Calculated properties

[r²SCAN+D3(BJ)] Hf2Mo2S3Te5 (Pm): volume = 25.1 Å³/atom
[GGA-PBE] ordered CdS0.5Te0.5 (Cm): computed smallest direct gap = 0.426 eV
[r²SCAN] RbH2PO4 (I-42d): energy relative to the P21/c structure = 1.07 meV/atom
[PET-OMAD-S (machine-learned potential)] ordered LiGa0.5Al0.5O2 (P2/m), at 7.5 gigapascals: volume = 8.0 Å³/atom
[GGA-PBEsol] ordered Ga0.5In1.5O3 (Pm), +3% axial strain in the [100] direction: lattice constant a = 6.090 Å, lattice constant b = 3.352 Å, lattice constant c = 6.488 Å, density = 6.734 g/cm³, mean distance to the nearest neighbour = 2.038 Å, shortest distance from O to its first shell of neighbours = 1.877 Å
[GGA-PBEsol] ordered In0.4Ga0.6P0.2As0.8 (R3m): lattice constant a = 4.096 Å, lattice constant c = 50.25 Å, density = 5.251 g/cm³, mean distance to the nearest neighbour = 2.458 Å
[r²SCAN+rVV10] PdZn3 (P-6m2): density of states within about 0.2 eV of the Fermi level = 0.298 states/eV per atom, mean Fermi velocity = 8.319 10⁵ m/s
[GGA-PBE] WSe2, nanosheet: work function = 4.98 eV
[LDA] ordered Sn0.125Si0.375Ge0.5 (Cm), +1.6% biaxial strain in (001), no Poisson relaxation (remark: doubtful: the gap is so narrow that the bands may be crossed or inverted): computed band gap = 0.14 eV
[LDA] Al4N3Sb (P3m1), at 2 gigapascals: volume = 13.5 Å³/atom
[PET-OMat-S (machine-learned potential)] Ti5ZrN6 (P-3m1): formation energy = -1.76 eV/atom
[WC] HfSiC2 (P3m1) (remark: doubtful: it includes the strain energy of another functional's geometry): formation energy = -0.15 eV/atom